Ag2AlSe4Sr in I222, No. 23; DFT-PBEsol; formation energy from the elements: -0.8 eV per atom
Co2Ta in Fd-3m, No. 227, ferromagnetic; WC; formation energy from the elements: -0.2 eV per atom
CuOZn3 in Pm-3m, No. 221; hybrid DFT (HSE06) (remark: doubtful: it includes the strain energy of another functional's geometry); formation energy from the elements: -0.1 eV per atom
La2Co2SiGeP2 in P21/m, spins ferromagnetic; DFT-PBEsol; formation energy from the elements: -0.9 eV per atom
CHfSiSn in Pmm2, No. 25; MACE-MPA-0 (machine-learned potential); formation energy from the elements: 0.5 eV per atom
CoCuPd2Sn4 in P3m1, No. 156; r²SCAN+rVV10; formation energy from the elements: -0.2 eV per atom
Co2In2PdPt in P3m1, No. 156; r²SCAN+rVV10; formation energy from the elements: -0.1 eV per atom
beta-Fe2PO5 in I41/amd; DFT-PBEsol (remark: not the ground state); formation energy from the elements: -1.7 eV per atom
Bi2Mg7 in P-31m, No. 162; DFT (r2SCAN); formation energy from the elements: 0.0 eV per atom
AuGeRh2 in Fm-3m, No. 225; SevenNet-0 (machine-learned potential); formation energy from the elements: -0.2 eV per atom
Pd4In3Sn3 in P2/c; hybrid DFT (HSE06); formation energy from the elements: -0.5 eV per atom
InMgNiRh in F-43m, No. 216; DFT (r2SCAN); formation energy from the elements: -0.4 eV per atom